Computed values

In-Ga-O in the amorphous phase (In:Ga at. ratio 1:5), Ga atom (bonded to 4 O; to 5 O without the defect; 2.20 Å from the defect) at an O vacancy (charge +2; the missing O was bonded to 1 In and 3 Ga; nearest metals In at 2.0 Å, Ga at 2.2 Å, Ga at 2.4 Å, Ga at 2.8 Å and Ga at 3.3 Å) | r2SCAN (remark: such values missed their lab check; a learned potential made the glass; includes a lasting rearrangement of the glass) | NQCC C_Q for Ga-71 18.0 MHz | asymmetry parameter of the nuclear quadrupole interaction 0.57
InGaZnO4 quenched into the amorphous state at 3 K ps⁻¹, Ga atom (bonded to 4 O; 3.91 Å from the defect) at an O vacancy holding two H (charge +2; as one H on metal and a hydroxyl; the missing O was bonded to 2 In and 1 Ga; nearest metals Ga at 1.9 Å, In at 2.0 Å, In at 2.3 Å, Ga at 3.3 Å and Zn at 3.6 Å) | LAK on r2SCAN geometries (remark: such values missed their lab check; a learned potential made the glass) | NQCC C_Q for Ga-71 -17.6 MHz
non-crystalline In–Ga–Zn oxide with [In]:[Ga]:[Zn] = 1:2:1, Ga atom (bonded to 5 O at 1.92 to 2.08 Å), quenched structure 2, no defects | r2SCAN (remark: such values missed their lab check; a learned potential made the glass) | NQCC C_Q for Ga-71 13.5 MHz | asymmetry parameter of the nuclear quadrupole interaction 0.57
amorphous In-Ga-Zn oxide (In:Ga:Zn = 1:3:2), Ga atom (bonded to 5 O at 1.86 to 2.21 Å), defect-free, quenched sample 3 | r2SCAN with semicore states (remark: such values missed their lab check; a learned potential made the glass) | NQCC C_Q for Ga-71 14.7 MHz
non-crystalline In–Ga–Zn oxide with [In]:[Ga]:[Zn] = 1:4:1, Ga atom (bonded to 6 O; 2.55 Å from the defect) at an O vacancy holding two H (charge +2; as one H on metal and a hydroxyl; the missing O was bonded to 1 In and 2 Ga; nearest metals Ga at 1.6 Å, Ga at 2.0 Å, In at 2.6 Å, Ga at 3.2 Å and Ga at 3.3 Å) | HSE06 on r2SCAN geometries (remark: such values missed their lab check; a learned potential made the glass) | NQCC C_Q for Ga-71 23.5 MHz
amorphous In-Ga-Zn oxide (In:Ga:Zn = 3:1:1), Ga atom (with a share of the trapped electrons; neighbours O at 1.87, 1.91 and 1.95 Å; nearest metal In at 2.63 Å; 1.64 Å from the defect) at an O vacancy holding one H (charge -1; as H on metal; the missing O was bonded to 2 In and 2 Zn; nearest metals Ga at 1.6 Å, In at 1.6 Å, Zn at 2.1 Å, Ga at 3.2 Å and Zn at 3.4 Å) | LAK on r2SCAN geometries (remark: such values missed their lab check; a learned potential made the glass; it may ionize in a larger cell; metals trap two of the electrons, and in HSE06 such forms are almost never as stable as charge +1) | NQCC C_Q for Ga-71 -20.7 MHz | asymmetry parameter of the nuclear quadrupole interaction 0.54
non-crystalline In–Ga–Zn oxide with [In]:[Ga]:[Zn] = 5:1:6, Ga atom (bonded to 4 O; 2.83 Å from the defect) at interstitial H (charge -1; as H on metal; nearest metals Zn at 1.7 Å, Zn at 1.7 Å, Ga at 2.8 Å, Zn at 3.0 Å and In at 3.1 Å) | r2SCAN (remark: such values missed their lab check; a learned potential made the glass; usually not the lowest form at this charge) | NQCC C_Q for Ga-71 16.1 MHz | asymmetry parameter of the nuclear quadrupole interaction 0.78
non-crystalline In–Ga–Zn oxide with [In]:[Ga]:[Zn] = 4:2:3, Ga atom (neighbours O at 1.83, 1.84 and 1.87 Å; H at 1.64 Å; nearest metal Ga at 3.18 Å; 1.64 Å from the defect) at an O vacancy holding one H (charge +1; as H on metal; the missing O was bonded to 2 In and 2 Ga; nearest metals Ga at 1.8 Å, Ga at 2.1 Å, In at 2.5 Å, In at 2.5 Å and Zn at 3.2 Å) | LAK on r2SCAN geometries (remark: such values missed their lab check; a learned potential made the glass) | NQCC C_Q for Ga-71 22.0 MHz | asymmetry parameter of the nuclear quadrupole interaction 0.44